Simulation summary

HSE06 ΔSCF on r2SCAN geometries predicts that gold at the aluminum position in alpha-Al₂O₃ (charge -2, atom: Al with 6 O at 1.87 to 1.96 Å, 3.2 Å from the defect) (remark: such values missed their lab check, which had only other elements) has an Al 2p core-level binding energy shift from the defect-free crystal of -1.23 eV.